Compound & Symmetry & Method & E_m (Cu_i, lowest-barrier path, HSE06) [eV] \\
\hline
B5NdNiO10 & P2_1/c, monoclinic & a search for hops corrected in HSE06 (with a learned potential, which alone relaxed some or all structures) & 1.039 \\